Relaxed structures from a DFT study of Zr(NEtMe)4 adsorbed on Ge(100)-(2×1), with one OH and one H on each dimer, and every OH on the same side of the row

They can include metastable forms and reference structures, such as a clean host or a free molecule. Learned potentials proposed many of the starting structures, and made any amorphous part.

A slab (C12Ge112H80N4O8Zr), relaxed in r2SCAN+rVV10 with the first 64 atoms held:
217
Lattice="15.9997 0 0 0 15.9997 0 0 0 35" pbc="T T F"
H 0.801 2 5.005
H 3.195 2 5
H 4.801 2.001 5.005
H 7.194 2.001 5
H 8.801 2 5.005
H 11.194 2 5
H 12.801 2.001 5.005
H 15.194 2.001 5
H 0.803 6 5.005
H 3.202 6 5.012
H 4.803 6 5.005
H 7.202 6 5.012
H 8.803 6 5.005
H 11.202 6 5.012
H 12.803 6 5.005
H 15.202 6 5.012
H 0.801 9.999 5.005
H 3.195 9.999 5
H 4.801 10 5.005
H 7.194 10 5
H 8.801 9.999 5.005
H 11.194 9.999 5
H 12.801 10 5.005
H 15.194 10 5
H 0.803 14 5.005
H 3.202 13.999 5.012
H 4.803 14 5.005
H 7.202 13.999 5.012
H 8.803 14 5.005
H 11.202 13.999 5.012
H 12.803 14 5.005
H 15.202 13.999 5.012
Ge 2 2 5.94
Ge 6 2 5.94
Ge 10 2 5.94
Ge 14 2 5.94
Ge 2 6 5.94
Ge 6 6 5.94
Ge 10 6 5.94
Ge 14 6 5.94
Ge 2 10 5.94
Ge 6 10 5.94
Ge 10 10 5.94
Ge 14 10 5.94
Ge 2 14 5.94
Ge 6 14 5.94
Ge 10 14 5.94
Ge 14 14 5.94
Ge 2 0 7.354
Ge 6 0 7.354
Ge 10 0 7.354
Ge 14 0 7.354
Ge 2 4 7.354
Ge 6 4 7.354
Ge 10 4 7.354
Ge 14 4 7.354
Ge 2 8 7.354
Ge 6 8 7.354
Ge 10 8 7.354
Ge 14 8 7.354
Ge 2 12 7.354
Ge 6 12 7.354
Ge 10 12 7.354
Ge 14 12 7.354
Ge 4.003 0.031 8.765
Ge 7.997 0.031 8.765
Ge 12.002 0.031 8.761
Ge 15.998 0.03 8.763
Ge 4.006 3.969 8.765
Ge 7.994 3.969 8.764
Ge 12.004 3.971 8.761
Ge 15.996 3.971 8.761
Ge -0.001 8.03 8.761
Ge 4.001 8.03 8.761
Ge 7.999 8.028 8.762
Ge 12.001 8.026 8.761
Ge 4.009 11.977 8.764
Ge 7.99 11.974 8.761
Ge 12.009 11.968 8.757
Ge 15.992 11.972 8.76
Ge -0.002 6.001 10.094
Ge 4.005 6 10.093
Ge 8.001 5.999 10.096
Ge 12.004 5.998 10.096
Ge 4.031 14.004 10.104
Ge 7.976 14.001 10.098
Ge 12.025 13.997 10.086
Ge 15.983 13.999 10.094
Ge 4.001 10.002 10.248
Ge 7.994 10.001 10.248
Ge 12.005 9.997 10.245
Ge 15.994 10.001 10.249
Ge 4.015 1.998 10.262
Ge 7.984 2 10.261
Ge 12.004 2.001 10.254
Ge 15.988 2.001 10.253
Ge 2.004 13.956 11.418
Ge 10.005 13.953 11.403
Ge 2.002 5.983 11.456
Ge 6.002 6.001 11.468
Ge 10.003 5.976 11.463
Ge 14.002 5.997 11.47
Ge 6.006 14.037 11.533
Ge 14.001 14.019 11.505
Ge 1.998 2.009 11.688
Ge 9.995 2.004 11.691
Ge 13.996 1.995 11.732
Ge 1.996 9.999 11.697
Ge 5.996 10.013 11.711
Ge 10.002 9.992 11.689
Ge 13.998 10.006 11.713
Ge 6.001 1.986 11.76
Ge 2.008 15.873 12.908
Ge 10 15.861 12.895
Ge 1.997 4.097 13.019
Ge 5.997 4.113 13.027
Ge 9.997 4.089 13.032
Ge 13.996 4.105 13.023
Ge 1.999 7.895 12.987
Ge 6 7.912 13.011
Ge 10.005 7.894 12.986
Ge 14 7.903 13.018
Ge 2.007 12.091 13.009
Ge 5.998 12.104 13.035
Ge 10.009 12.087 12.987
Ge 13.996 12.102 13.03
Ge 13.991 15.917 13.098
Ge 6.015 15.916 13.162
Ge 0.017 7.236 14.249
Ge 3.997 7.25 14.246
Ge 8.017 7.251 14.242
Ge 0.071 15.224 14.23
Ge -0.002 4.723 14.284
Ge 3.989 4.742 14.28
Ge 7.997 4.744 14.285
Ge 11.997 4.725 14.289
Ge 11.997 7.238 14.254
Ge 0.009 12.714 14.276
Ge 3.991 12.718 14.294
Ge 8.022 12.69 14.27
Ge 11.987 12.721 14.276
Ge 3.923 15.229 14.28
Ge 8.117 15.201 14.292
Ge 11.93 15.23 14.251
H 5.779 2.457 15.57
H 0.005 4.212 15.734
H 3.97 4.247 15.734
H 12.003 4.218 15.741
H 8.003 4.271 15.747
H 8.061 12.129 15.701
H 0.027 12.215 15.73
H 3.967 12.19 15.737
H 11.961 12.198 15.722
O 0.199 7.928 15.904
O 4.105 7.936 15.907
O 8.19 7.934 15.901
O 12.096 7.926 15.914
O 8.651 15.815 15.881
O 0.478 15.902 15.864
O 3.66 15.868 15.941
O 11.719 15.879 15.911
H 2.706 15.933 16.103
H 10.759 15.906 16.073
H 6.021 0.891 16.332
H 3.236 7.968 16.323
H 11.222 7.968 16.321
H 15.361 7.924 16.381
H 7.344 7.952 16.363
C 6.067 1.968 16.503
H 15.79 15.744 16.519
H 7.105 2.255 16.706
H 8.108 15.559 16.701
H 6.427 13.78 16.811
H 9.866 1.576 17.049
H 9.822 3.326 17.129
H 4.108 2.067 17.353
H 5.425 15.081 17.486
C 5.13 2.367 17.63
H 12.095 2.438 17.641
C 9.935 2.416 17.744
H 5.115 3.466 17.735
H 8.694 13.464 17.686
C 6.226 14.379 17.716
N 7.426 15.071 18.171
H 10.147 15.439 18.245
C 11.312 2.425 18.402
H 5.852 13.674 18.474
C 8.461 14.108 18.549
N 8.833 2.324 18.681
H 8.369 4.397 18.686
N 5.494 1.737 18.888
H 11.447 1.528 19.01
H 11.446 3.298 19.044
C 9.734 14.791 19.021
Zr 7.382 0.959 19.169
H 8.084 13.436 19.336
H 10.497 14.053 19.27
C 8.559 3.566 19.383
H 3.515 1.526 19.593
C 4.482 1.952 19.899
H 9.56 15.391 19.922
H 7.66 3.465 20.012
H 4.315 3.023 20.091
H 9.374 3.868 20.055
H 4.773 1.488 20.844
H 6.132 15.074 20.821
N 7.508 0.622 21.179
H 9.084 1.861 21.698
C 6.688 15.523 21.655
H 7.297 14.727 22.107
C 8.351 1.22 22.197
H 5.942 15.835 22.397
H 8.926 0.432 22.712
H 7.022 2.838 22.739
C 7.586 2.042 23.23
H 6.884 1.427 23.795
H 8.275 2.498 23.944

A slab (C12Ge112H80N4O8Zr), relaxed in r2SCAN+rVV10 with the first 64 atoms held:
217
Lattice="15.9997 0 0 0 15.9997 0 0 0 35" pbc="T T F"
H 0.801 2 5.005
H 3.195 2 5
H 4.801 2.001 5.005
H 7.194 2.001 5
H 8.801 2 5.005
H 11.194 2 5
H 12.801 2.001 5.005
H 15.194 2.001 5
H 0.803 6 5.005
H 3.202 6 5.012
H 4.803 6 5.005
H 7.202 6 5.012
H 8.803 6 5.005
H 11.202 6 5.012
H 12.803 6 5.005
H 15.202 6 5.012
H 0.801 9.999 5.005
H 3.195 9.999 5
H 4.801 10 5.005
H 7.194 10 5
H 8.801 9.999 5.005
H 11.194 9.999 5
H 12.801 10 5.005
H 15.194 10 5
H 0.803 14 5.005
H 3.202 13.999 5.012
H 4.803 14 5.005
H 7.202 13.999 5.012
H 8.803 14 5.005
H 11.202 13.999 5.012
H 12.803 14 5.005
H 15.202 13.999 5.012
Ge 2 2 5.94
Ge 6 2 5.94
Ge 10 2 5.94
Ge 14 2 5.94
Ge 2 6 5.94
Ge 6 6 5.94
Ge 10 6 5.94
Ge 14 6 5.94
Ge 2 10 5.94
Ge 6 10 5.94
Ge 10 10 5.94
Ge 14 10 5.94
Ge 2 14 5.94
Ge 6 14 5.94
Ge 10 14 5.94
Ge 14 14 5.94
Ge 2 0 7.354
Ge 6 0 7.354
Ge 10 0 7.354
Ge 14 0 7.354
Ge 2 4 7.354
Ge 6 4 7.354
Ge 10 4 7.354
Ge 14 4 7.354
Ge 2 8 7.354
Ge 6 8 7.354
Ge 10 8 7.354
Ge 14 8 7.354
Ge 2 12 7.354
Ge 6 12 7.354
Ge 10 12 7.354
Ge 14 12 7.354
Ge 0.001 0.033 8.769
Ge 3.999 0.03 8.767
Ge 7.999 0.031 8.76
Ge 12.001 0.031 8.762
Ge 0.001 3.965 8.769
Ge 3.999 3.967 8.766
Ge 7.999 3.969 8.76
Ge 12.002 3.969 8.762
Ge 0 8.026 8.761
Ge 4 8.028 8.761
Ge 8.001 8.027 8.755
Ge 11.999 8.028 8.758
Ge 4 11.978 8.762
Ge 7.998 11.97 8.753
Ge 12.003 11.975 8.759
Ge 15.998 11.982 8.765
Ge 0.005 5.997 10.098
Ge 4 5.999 10.095
Ge 8.003 5.999 10.087
Ge 12.001 6 10.091
Ge 0.003 14.01 10.111
Ge 4 14.003 10.105
Ge 7.992 13.996 10.083
Ge 12.014 14.003 10.095
Ge 3.999 10.002 10.242
Ge 8.001 9.998 10.235
Ge 11.995 10 10.24
Ge 15.995 10.002 10.239
Ge 0.006 1.997 10.276
Ge 3.993 1.999 10.267
Ge 7.99 2 10.254
Ge 12.008 1.999 10.258
Ge 9.999 13.969 11.433
Ge 2.004 5.988 11.473
Ge 6.005 5.991 11.456
Ge 10.001 5.988 11.459
Ge 14 5.991 11.462
Ge 2.004 14 11.485
Ge 6.005 13.998 11.469
Ge 14.002 14.015 11.489
Ge 2.004 1.992 11.75
Ge 5.994 1.992 11.725
Ge 9.997 2.003 11.697
Ge 14.001 1.99 11.737
Ge 1.994 10.005 11.689
Ge 6.006 10.005 11.687
Ge 9.995 9.997 11.695
Ge 13.992 10.007 11.69
Ge 5.998 4.105 13.017
Ge 9.993 4.099 13.016
Ge 13.996 4.105 13.026
Ge 2.002 7.914 12.992
Ge 6.011 7.908 12.983
Ge 9.998 7.899 12.996
Ge 13.996 7.909 12.989
Ge 1.998 12.084 13.012
Ge 6.004 12.09 13.001
Ge 9.994 12.09 13.004
Ge 13.997 12.095 13.005
Ge 5.986 15.888 13.038
Ge 9.992 15.879 12.951
Ge 2.004 4.11 13.052
Ge 2.01 15.881 13.06
Ge 14.014 15.899 13.082
Ge 8.005 7.242 14.245
Ge 12.006 7.248 14.241
Ge 0.003 7.27 14.236
Ge 4.017 7.275 14.231
Ge 8.026 15.224 14.233
Ge 11.959 15.21 14.233
Ge 7.996 4.729 14.28
Ge 11.989 4.737 14.275
Ge 4.015 4.773 14.286
Ge 15.987 4.765 14.284
Ge 4.005 12.676 14.267
Ge 7.998 12.712 14.271
Ge 11.993 12.704 14.264
Ge 15.993 12.684 14.277
Ge 0.023 15.197 14.34
Ge 4.012 15.178 14.316
H 2.95 2.112 15.379
H 1.202 1.807 15.491
H 7.999 4.218 15.73
H 11.963 4.24 15.73
H 4.022 12.125 15.701
H 15.966 12.125 15.71
H 8.008 12.197 15.719
H 11.988 12.202 15.719
H 4.064 4.321 15.753
H 15.952 4.309 15.751
O 8.136 7.934 15.903
O 12.149 7.931 15.903
O 0.125 7.956 15.899
O 4.169 7.967 15.888
O 11.861 15.836 15.931
O 8.287 15.904 15.888
O 0.069 15.713 16.015
O 4.183 15.662 16.009
H 13.847 1.839 16.054
C 2.084 2.105 16.065
H 10.931 15.928 16.178
H 3.315 7.993 16.334
H 7.272 7.976 16.329
H 11.289 7.967 16.338
H 15.258 7.994 16.32
H 3.367 0.101 16.409
H 1.941 3.15 16.386
H 7.478 15.874 16.411
H 1.789 13.763 16.709
H 14.022 15.648 17.027
C 14.066 2.214 17.057
H 15.148 2.361 17.142
N 2.307 1.215 17.187
H 13.604 3.195 17.162
H 4.257 1.96 17.338
C 1.992 13.431 17.732
H 1.572 12.421 17.83
H 3.083 13.361 17.838
Zr 0.628 0.09 17.932
H 12.451 1.165 18.008
C 3.402 1.748 18
N 14.169 15.936 17.993
C 13.537 1.266 18.114
H 3.111 2.718 18.434
H 0.91 3.204 18.607
H 12.439 14.84 18.555
H 13.984 13.974 18.73
N 1.435 14.373 18.691
H 4.156 15.842 18.676
C 13.492 14.941 18.838
C 3.854 0.803 19.097
H 13.75 1.647 19.114
N 0.389 1.424 19.522
H 4.708 1.229 19.629
C 0.503 2.866 19.566
H 15.502 3.328 19.657
H 3.056 0.631 19.821
H 13.546 15.247 19.882
H 1.097 11.969 20.043
H 2.851 13.795 20.118
C 1.778 14.037 20.063
H 1.503 4.484 20.595
C 0.965 12.877 20.632
H 15.9 13.124 20.637
H 15.572 15.802 20.585
C 15.786 0.87 20.716
H 2.371 2.942 20.666
C 1.382 3.403 20.694
H 1.634 14.918 20.693
H 14.832 1.361 20.979
H 0.439 0.944 21.597
H 0.944 3.21 21.674
H 1.27 12.659 21.657

A slab (C12Ge112H80N4O8Zr), relaxed in r2SCAN+rVV10 with the first 64 atoms held:
217
Lattice="15.9997 0 0 0 15.9997 0 0 0 35" pbc="T T F"
H 0.801 2 5.005
H 3.195 2 5
H 4.801 2.001 5.005
H 7.194 2.001 5
H 8.801 2 5.005
H 11.194 2 5
H 12.801 2.001 5.005
H 15.194 2.001 5
H 0.803 6 5.005
H 3.202 6 5.012
H 4.803 6 5.005
H 7.202 6 5.012
H 8.803 6 5.005
H 11.202 6 5.012
H 12.803 6 5.005
H 15.202 6 5.012
H 0.801 9.999 5.005
H 3.195 9.999 5
H 4.801 10 5.005
H 7.194 10 5
H 8.801 9.999 5.005
H 11.194 9.999 5
H 12.801 10 5.005
H 15.194 10 5
H 0.803 14 5.005
H 3.202 13.999 5.012
H 4.803 14 5.005
H 7.202 13.999 5.012
H 8.803 14 5.005
H 11.202 13.999 5.012
H 12.803 14 5.005
H 15.202 13.999 5.012
Ge 2 2 5.94
Ge 6 2 5.94
Ge 10 2 5.94
Ge 14 2 5.94
Ge 2 6 5.94
Ge 6 6 5.94
Ge 10 6 5.94
Ge 14 6 5.94
Ge 2 10 5.94
Ge 6 10 5.94
Ge 10 10 5.94
Ge 14 10 5.94
Ge 2 14 5.94
Ge 6 14 5.94
Ge 10 14 5.94
Ge 14 14 5.94
Ge 2 0 7.354
Ge 6 0 7.354
Ge 10 0 7.354
Ge 14 0 7.354
Ge 2 4 7.354
Ge 6 4 7.354
Ge 10 4 7.354
Ge 14 4 7.354
Ge 2 8 7.354
Ge 6 8 7.354
Ge 10 8 7.354
Ge 14 8 7.354
Ge 2 12 7.354
Ge 6 12 7.354
Ge 10 12 7.354
Ge 14 12 7.354
Ge -0.001 0.031 8.763
Ge 4.001 0.03 8.761
Ge 8.001 0.031 8.767
Ge 12 0.033 8.766
Ge -0.001 3.969 8.762
Ge 4.001 3.97 8.761
Ge 8.002 3.967 8.767
Ge 12 3.968 8.766
Ge 0.002 8.029 8.758
Ge 3.999 8.026 8.759
Ge 7.999 8.026 8.761
Ge 12.001 8.028 8.759
Ge 4 11.969 8.755
Ge 7.999 11.979 8.763
Ge 12.002 11.979 8.762
Ge 15.998 11.975 8.759
Ge 0.009 6 10.09
Ge 4.001 5.998 10.093
Ge 8.008 5.997 10.098
Ge 12.001 6 10.094
Ge 4.005 13.995 10.085
Ge 8.001 14.006 10.107
Ge 12.006 14.007 10.103
Ge 15.986 14.001 10.096
Ge 0.003 10.002 10.242
Ge 3.993 9.998 10.242
Ge 7.994 10.001 10.241
Ge 12.002 10.001 10.24
Ge 4.004 2 10.254
Ge 8.007 1.998 10.269
Ge 11.997 1.999 10.266
Ge 15.989 1.999 10.258
Ge 2 13.974 11.438
Ge 2.005 5.99 11.468
Ge 6.002 5.985 11.458
Ge 10.007 5.991 11.474
Ge 14.008 5.992 11.452
Ge 5.992 13.996 11.473
Ge 10.007 14.002 11.472
Ge 13.998 14.008 11.49
Ge 1.998 2.005 11.701
Ge 6.001 1.994 11.723
Ge 10.005 1.997 11.742
Ge 13.994 1.99 11.733
Ge 1.998 9.997 11.704
Ge 5.989 10.002 11.693
Ge 9.998 10 11.685
Ge 14.006 10.01 11.691
Ge 1.999 4.098 13.024
Ge 6.001 4.1 13.024
Ge 10.009 4.111 13.048
Ge 14.002 4.108 13.014
Ge 2.003 7.898 13.011
Ge 5.997 7.901 12.985
Ge 10.003 7.915 12.999
Ge 14.014 7.909 12.978
Ge 1.997 12.096 13.009
Ge 5.991 12.089 13.013
Ge 10.009 12.085 12.993
Ge 14 12.093 13.016
Ge 1.996 15.883 12.96
Ge 6 15.891 13.036
Ge 10.006 15.885 13.046
Ge 13.973 15.897 13.071
Ge 0.002 7.242 14.249
Ge 4.016 7.237 14.249
Ge 8.001 7.264 14.238
Ge 12.024 7.274 14.229
Ge 0.03 15.228 14.243
Ge 3.974 15.23 14.241
Ge 4 4.723 14.285
Ge 15.997 4.729 14.282
Ge 7.993 4.759 14.28
Ge 12.02 4.773 14.284
Ge 0.001 12.715 14.277
Ge 3.992 12.716 14.279
Ge 8.008 12.673 14.256
Ge 11.996 12.684 14.277
Ge 7.998 15.178 14.27
Ge 11.98 15.185 14.341
H 10.919 2.136 15.41
H 9.167 1.902 15.536
H 3.995 4.215 15.737
H 15.994 4.217 15.732
H 7.965 4.294 15.742
H 8.022 12.145 15.701
H 11.986 12.137 15.713
H 0.015 12.201 15.727
H 3.979 12.195 15.726
H 12.073 4.322 15.75
O 0.108 7.933 15.908
O 4.185 7.928 15.906
O 8.106 7.945 15.902
O 12.196 7.967 15.885
O 7.964 15.73 15.934
O 0.317 15.903 15.897
O 3.922 15.918 15.92
O 12.074 15.642 16.048
C 10.062 2.173 16.107
H 3 0.001 16.201
H 7.234 7.98 16.313
H 15.235 7.984 16.316
H 11.272 0.122 16.43
H 9.95 3.224 16.415
H 3.34 7.937 16.368
H 11.352 7.977 16.35
H 15.524 15.851 16.443
H 5.869 1.957 16.749
H 6.455 13.852 16.775
N 10.259 1.287 17.241
H 6.259 3.628 17.151
H 12.238 1.966 17.348
H 5.46 15.885 17.349
H 9.514 14.022 17.486
C 6.151 2.618 17.575
Zr 8.347 0.405 17.753
H 5.045 13.573 17.808
C 6.047 14.012 17.772
C 11.387 1.789 18.025
N 6.048 15.453 18.064
N 7.382 2.178 18.2
H 5.296 2.653 18.267
H 8.248 4.088 18.348
H 11.139 2.777 18.452
H 6.686 13.502 18.495
C 9.586 13.952 18.581
H 3.445 0.276 18.717
H 12.101 15.874 18.707
H 10.655 13.857 18.819
H 9.091 13.014 18.874
C 8.027 3.214 18.986
C 11.834 0.847 19.125
H 3.603 14.57 19.153
N 8.992 15.113 19.222
H 8.999 2.837 19.329
C 3.92 15.581 19.413
C 5.433 15.743 19.375
H 5.702 0.768 19.641
H 12.71 1.255 19.632
H 11.05 0.694 19.867
H 6.274 4.132 19.886
H 5.912 15.084 20.106
C 7.221 3.684 20.194
H 3.543 15.8 20.413
C 9.082 15.037 20.66
H 7.776 4.439 20.755
H 7.002 2.85 20.863
H 9.193 1.165 21.048
H 8.509 14.17 21.03
H 10.128 14.847 20.957
H 7.554 0.513 21.067
C 8.589 0.302 21.338
H 8.643 0.207 22.424

A slab (Ge112H48O8), relaxed in r2SCAN+rVV10 with the first 64 atoms held:
168
Lattice="15.9997 0 0 0 15.9997 0 0 0 28" pbc="T T F"
H 0.801 2 5.005
H 3.195 2 5
H 4.801 2.001 5.005
H 7.194 2.001 5
H 8.801 2 5.005
H 11.194 2 5
H 12.801 2.001 5.005
H 15.194 2.001 5
H 0.803 6 5.005
H 3.202 6 5.012
H 4.803 6 5.005
H 7.202 6 5.012
H 8.803 6 5.005
H 11.202 6 5.012
H 12.803 6 5.005
H 15.202 6 5.012
H 0.801 9.999 5.005
H 3.195 9.999 5
H 4.801 10 5.005
H 7.194 10 5
H 8.801 9.999 5.005
H 11.194 9.999 5
H 12.801 10 5.005
H 15.194 10 5
H 0.803 14 5.005
H 3.202 13.999 5.012
H 4.803 14 5.005
H 7.202 13.999 5.012
H 8.803 14 5.005
H 11.202 13.999 5.012
H 12.803 14 5.005
H 15.202 13.999 5.012
Ge 2 2 5.94
Ge 6 2 5.94
Ge 10 2 5.94
Ge 14 2 5.94
Ge 2 6 5.94
Ge 6 6 5.94
Ge 10 6 5.94
Ge 14 6 5.94
Ge 2 10 5.94
Ge 6 10 5.94
Ge 10 10 5.94
Ge 14 10 5.94
Ge 2 14 5.94
Ge 6 14 5.94
Ge 10 14 5.94
Ge 14 14 5.94
Ge 2 0 7.354
Ge 6 0 7.354
Ge 10 0 7.354
Ge 14 0 7.354
Ge 2 4 7.354
Ge 6 4 7.354
Ge 10 4 7.354
Ge 14 4 7.354
Ge 2 8 7.354
Ge 6 8 7.354
Ge 10 8 7.354
Ge 14 8 7.354
Ge 2 12 7.354
Ge 6 12 7.354
Ge 10 12 7.354
Ge 14 12 7.354
Ge 0 0.03 8.763
Ge 4 0.03 8.762
Ge 8 0.03 8.762
Ge 12.001 0.03 8.762
Ge -0.002 3.972 8.762
Ge 4.002 3.972 8.761
Ge 7.998 3.972 8.761
Ge 12.002 3.972 8.761
Ge 0 8.03 8.763
Ge 4 8.03 8.762
Ge 8 8.03 8.762
Ge 12 8.03 8.762
Ge 4.002 11.971 8.761
Ge 7.998 11.971 8.761
Ge 12.002 11.971 8.761
Ge 15.998 11.971 8.762
Ge 0.001 6 10.095
Ge 4.006 6 10.095
Ge 8 6 10.095
Ge 12.006 6 10.095
Ge -0.001 14 10.095
Ge 4.007 14 10.095
Ge 8 14 10.095
Ge 12.007 14 10.095
Ge 4 2.001 10.252
Ge 7.995 2.001 10.252
Ge 12 2.001 10.252
Ge 15.995 2.001 10.252
Ge 3.999 10 10.252
Ge 7.996 10.001 10.252
Ge 11.999 10 10.252
Ge 15.995 10.001 10.253
Ge 2.004 5.984 11.458
Ge 6.004 5.995 11.471
Ge 10.004 5.984 11.458
Ge 14.004 5.995 11.471
Ge 2.004 13.982 11.456
Ge 6.004 13.996 11.473
Ge 10.004 13.983 11.456
Ge 14.004 13.996 11.473
Ge 1.997 2.003 11.705
Ge 5.997 2.002 11.715
Ge 9.997 2.003 11.705
Ge 13.997 2.002 11.715
Ge 1.997 10.002 11.706
Ge 5.997 10.002 11.715
Ge 9.997 10.002 11.706
Ge 13.997 10.002 11.715
Ge 2 4.098 13.021
Ge 5.998 4.102 13.024
Ge 10 4.098 13.02
Ge 13.998 4.102 13.024
Ge 2.003 7.893 12.991
Ge 6.001 7.9 13.02
Ge 10.002 7.893 12.991
Ge 14.001 7.9 13.02
Ge 2 12.098 13.02
Ge 5.998 12.102 13.024
Ge 10 12.098 13.02
Ge 13.998 12.102 13.024
Ge 2.003 15.892 12.986
Ge 6.001 15.901 13.024
Ge 10.003 15.892 12.987
Ge 14 15.901 13.025
Ge 0.023 15.234 14.25
Ge 8.022 15.233 14.25
Ge 0 4.721 14.284
Ge 3.997 4.723 14.286
Ge 8 4.721 14.284
Ge 11.997 4.723 14.286
Ge 0.019 7.234 14.251
Ge 3.998 7.236 14.255
Ge 8.019 7.234 14.251
Ge 11.997 7.237 14.255
Ge 0 12.721 14.284
Ge 3.996 12.724 14.286
Ge 8 12.721 14.284
Ge 11.996 12.724 14.286
Ge 3.994 15.237 14.256
Ge 11.994 15.237 14.256
H 0.005 4.209 15.733
H 3.996 4.207 15.734
H 8.004 4.209 15.733
H 11.996 4.208 15.733
H 0.006 12.209 15.733
H 3.995 12.207 15.733
H 8.005 12.209 15.733
H 11.995 12.207 15.734
O 0.21 7.926 15.903
O 4.101 7.928 15.912
O 8.21 7.926 15.903
O 12.1 7.927 15.913
O 0.229 15.925 15.901
O 4.082 15.928 15.914
O 8.228 15.925 15.901
O 12.083 15.928 15.914
H 3.232 7.959 16.329
H 11.23 7.959 16.329
H 3.207 15.966 16.318
H 11.208 15.965 16.318
H 7.38 7.913 16.392
H 15.38 7.913 16.392
H 7.404 15.906 16.401
H 15.406 15.905 16.402

The free adsorbate (C12H32N4Zr), relaxed in r2SCAN+rVV10:
49
C12H32N4Zr
Zr 0.246 0.001 -0.305
C -2.893 2.276 1.143
C -2.533 0.999 0.387
N -1.448 1.142 -0.57
C -1.738 2.066 -1.645
H -2.017 2.686 1.649
H -3.287 3.041 0.473
H -3.658 2.069 1.894
H -3.435 0.62 -0.123
H -2.25 0.227 1.115
H -0.939 2.043 -2.388
H -2.679 1.805 -2.155
H -1.83 3.105 -1.304
C -0.146 -1.906 3.264
C 1.019 -1.334 2.46
N 0.684 -0.142 1.701
C 0.543 1.045 2.519
H -0.964 -2.178 2.594
H -0.525 -1.186 3.992
H 0.162 -2.799 3.812
H 1.86 -1.116 3.138
H 1.372 -2.101 1.764
H -0.263 0.964 3.262
H 0.31 1.913 1.893
H 1.472 1.278 3.06
C -2.457 -2.112 -1.335
C -1.095 -2.758 -1.494
N -0.026 -1.932 -0.981
C 1.26 -2.599 -1.084
H -2.497 -1.151 -1.852
H -2.678 -1.932 -0.28
H -3.238 -2.757 -1.74
H -1.091 -3.731 -0.975
H -0.918 -2.991 -2.559
H 2.071 -1.947 -0.732
H 1.503 -2.876 -2.122
H 1.297 -3.516 -0.479
C 3.211 1.89 0.301
C 3.022 1.535 -1.161
N 1.767 0.864 -1.41
C 1.571 0.605 -2.824
H 4.174 2.378 0.458
H 3.168 0.998 0.93
H 2.427 2.573 0.636
H 3.863 0.905 -1.5
H 3.076 2.453 -1.768
H 2.382 -0.004 -3.252
H 1.513 1.535 -3.409
H 0.636 0.055 -2.999
